rhombohedral cesium manganese trichloride (space group R-3m) (uniaxial strain ε = +3% along [1-100]) was studied in GGA-PBEsol (remark: not the ground state), where its net magnetic moment equals 1.00 μB/atom.
B2 FeRh was studied in SCAN, where its net magnetic moment equals 2.19 μB/atom. In experiments on FeRh (Pm-3m), the saturation moment per atom is 1.85 μB (CsCl-type, polycrystal, 52.0 at.% Rh; high-temperature ferromagnetic phase, extrapolated to 0 K, magnetization).
Within GGA-PBE, rhombohedral bismuth chromite (space group R32) (uniaxial strain ε = -3% along [0001]) is found to have a net magnetic moment of 0.60 μB/atom. As measured, unstrained BiCrO3 (C2/c) has a saturation moment per atom of 0.01 μB (in a saturating field, approximate weak net moment of antiferromagnet, below 120 K).
monoclinic vanadium(III) oxide chloride (space group P2/c) was studied in SCAN, where its net magnetic moment equals 0.00 μB/atom.
Ba2AsVO6 (space group Pm) (on the lattice of Ba2SbVO6) was studied in GGA-PBEsol (remark: doubtful: the k-mesh, or the interpolation on it, may be too coarse), where its net magnetic moment equals 0.07 μB/atom.
CrN (space group I4/mmm) (+1.5% shear strain between [110] and [001]) was studied in DFT-LDA, where its net magnetic moment equals 0.00 μB/atom.
ilmenite-type MnSnO3 (space group R-3) (-0.75% biaxial strain in the (0001) plane) was studied in r2SCAN meta-GGA, where its net magnetic moment equals 0.00 μB/atom.
Within GGA-PBE, rhombohedral CoCu (space group R-3m) is found to have a net magnetic moment of 0.83 μB/atom.